{"formula": "Sn₃Nb₂S₁₀", "sg": "C2/m", "case": "two-dimensional (2D) nanosheet, 1-layer", "xc": "HSE06+D3(BJ)", "ionization potential [eV]": 5.93}
{"formula": "SnCdSeTe", "sg": "R3m", "case": "two-dimensional (2D) nanosheet, 1-layer", "xc": "vdW-DF-C09", "remark": "doubtful", "ionization potential [eV]": 4.86}
{"formula": "Mg2C3", "sg": "Pnnm", "case": "(001) surface, 9.3 Å film", "xc": "DFT (PBEsol)", "ionization potential [eV]": 3.69}
{"formula": "ZrPbO4", "sg": "I41/a", "case": "(110) surface, 5.5 Å film", "xc": "DFT (PBEsol)", "ionization potential [eV]": 5.91}
{"formula": "AgBaSF(100)", "sg": "P4/nmm", "case": "thickness t = 4.2 Å", "xc": "AM05", "ionization potential [eV]": 4.15}
{"formula": "CuGa2AsSe2", "sg": "Cmc21", "case": "(010) surface, 3.4 Å film", "xc": "HSEsol", "ionization potential [eV]": 5.85}
{"formula": "InZnPS(112̄0)", "sg": "R3m", "case": "thickness t = 8.0 Å", "xc": "DFT (r2SCAN)", "ionization potential [eV]": 5.86}
{"formula": "gallium sesquioxide (Ga₂O₃)", "sg": "Pbcn", "case": "(100) facet, thickness t = 14.7 Å", "xc": "r²SCAN+D3(BJ)", "remark": "doubtful: the cell isn't fully relaxed", "ionization potential [eV]": 6.82}
{"formula": "Al₃Ga₂PAs₄(112̄0)", "sg": "R3m", "case": "thickness t = 6.0 Å", "xc": "DFT (PBEsol)", "ionization potential [eV]": 5.30}
{"formula": "ordered Rb₀.₂K₀.₈F", "case": "(110) surface slab, t_film ≈ 11 Å, surface ∥ parent {321}_cubic", "xc": "DFT (r2SCAN)", "ionization potential [eV]": 5.64}
{"formula": "HfSn₂SiO₆", "sg": "R3", "case": "two-dimensional (2D) nanosheet, thickness of 4 layers", "xc": "DFT (r2SCAN)", "remark": "doubtful", "ionization potential [eV]": 4.64}
{"formula": "PbMgS₂(100)", "sg": "C2/m", "case": "thickness t = 14.0 Å", "xc": "mBEEF", "ionization potential [eV]": 4.64}
{"formula": "MnTe₂S₆", "sg": "C2/m", "case": "two-dimensional (2D) nanosheet, thickness of 2 layers", "xc": "BEEF-vdW", "ionization potential [eV]": 5.87}
{"formula": "indium sesquitelluride (In₂Te₃)", "sg": "P1", "case": "two-dimensional (2D) nanosheet, 1-layer", "xc": "HSE06+D3(BJ)", "ionization potential [eV]": 5.54}
{"formula": "Al₄InPSb₄(100)", "sg": "I4̄", "case": "thickness t = 4.8 Å", "xc": "HSE12", "remark": "doubtful", "ionization potential [eV]": 5.21}
{"formula": "K₅H₄F(100)", "sg": "Immm", "case": "thickness t = 5.9 Å", "xc": "DFT (PBEsol)", "ionization potential [eV]": 3.45}
{"formula": "SnTeS4", "sg": "C2/m", "case": "sheet, 3 layers", "xc": "rVV10", "ionization potential [eV]": 6.14}
{"formula": "ordered Cd₀.₅Hg₀.₅Te", "case": "(001) surface slab, ~12 Å thick, indexed on the ordered crystal's axes, outermost Te replaced by S", "xc": "hybrid DFT (HSE06)", "ionization potential [eV]": 5.28}
{"formula": "MnY₂AsO₈(100)", "sg": "I4̄m2", "case": "thickness t = 10.6 Å", "xc": "hybrid DFT (HSE06)", "ionization potential [eV]": 7.67}
{"formula": "CaPtP", "sg": "Pmc21", "case": "(110) surface, 3.8 Å film", "xc": "rev-vdW-DF2", "ionization potential [eV]": 2.78}
{"formula": "NiRuTi₂Sb₂(110)", "sg": "I4̄2d", "case": "thickness t = 10.6 Å", "xc": "TASK", "ionization potential [eV]": 3.91}
{"formula": "UNa₄O₅(001)", "sg": "I4/m", "case": "thickness t = 4.6 Å", "xc": "HISS+SOC", "ionization potential [eV]": 5.58}
{"formula": "TlAuBr₄", "sg": "C2/m", "case": "two-dimensional (2D) nanosheet, thickness of 4 layers", "xc": "DFT (LDA)", "ionization potential [eV]": 6.81}
{"formula": "CdK₂SiTe₄", "case": "(100) surface slab, roughly 13 angstroms thick, using the ordered phase's crystallographic axes", "xc": "DFT (PBEsol)", "ionization potential [eV]": 5.30}
{"formula": "ScAgTe2", "sg": "P-421m", "case": "(001) surface, 18.2 Å film", "xc": "DFT (LDA)", "ionization potential [eV]": 5.15}
{"formula": "InNaSi₂O₆ clinopyroxene(001)", "case": "thickness t = 5.1 Å", "xc": "DFT (r2SCAN)", "ionization potential [eV]": 6.18}
{"formula": "BiLaCa₂O₆(112̄0)", "sg": "R3̄", "case": "thickness t = 9.0 Å", "xc": "DFT (PBEsol)", "ionization potential [eV]": 5.51}
{"formula": "FrICl₂(112̄0)", "sg": "R3̄m", "case": "thickness t = 9.5 Å", "xc": "rVV10", "ionization potential [eV]": 5.87}
{"formula": "Al₂GeS(110)", "sg": "I4̄2d", "case": "thickness t = 9.9 Å", "xc": "WC", "ionization potential [eV]": 5.00}
{"formula": "Ti₂HfGeO₈(010)", "sg": "Immm", "case": "thickness t = 9.7 Å", "xc": "r²SCAN+D3(BJ)-ATM", "ionization potential [eV]": 7.56}
{"formula": "antifluorite rubidium(I) oxide(110)", "case": "thickness t = 4.7 Å", "xc": "DFT (LDA)", "ionization potential [eV]": 1.77}
{"formula": "CsAgCl2", "case": "(001) film, about 11 Å thick, with Au for the outermost Ag", "xc": "DFT (PBEsol)", "ionization potential [eV]": 5.23}